Compound & Symmetry & System & Theory & Remark & (3+/+) level relative to the valence band maximum [eV] & (3+/+) level's depth below the conduction band minimum [eV] & (+/-) level relative to the valence band maximum [eV] & (+/-) level's depth below the conduction band minimum [eV] \\
\hline
tetragonal ordered In$_{0.5}$Al$_{0.5}$P & I-42d & V$_{P}$ & r2SCAN with HSE06 band edges & further charges may be stable & 0.20 & 2.16 & 1.54 & 0.81 \\